{"compound": "a-(SiO2)0.796(ZrO2)0.157(Al2O3)0.047", "method": "r2SCAN+rVV10", "remark": "a learned potential made the glass; the cells have voids", "optical dielectric constant": 2.46, "total static dielectric constant": 5.24}
{"compound": "a-Ge23Sb37Te40", "method": "r2SCAN+rVV10", "remark": "a learned potential made the glass", "harmonic c_V at 100 K [J/g·K]": 0.178, "harmonic c_V at 150 K [J/g·K]": 0.199, "harmonic c_V at 200 K [J/g·K]": 0.208, "harmonic c_V at 250 K [J/g·K]": 0.213, "harmonic c_V at 300 K [J/g·K]": 0.215, "harmonic c_V at 400 K [J/g·K]": 0.218}
{"compound": "a-Ge28Sb9Te63", "method": "r2SCAN+rVV10", "remark": "a learned potential made the glass", "harmonic c_V at 500 K [J/g·K]": 0.221, "harmonic c_V at 600 K [J/g·K]": 0.222}
{"compound": "a-In9Sb27Se54S10", "method": "r2SCAN+rVV10", "remark": "a learned potential made the glass", "harmonic c_V at 500 K [J/g·K]": 0.276, "harmonic c_V at 600 K [J/g·K]": 0.277}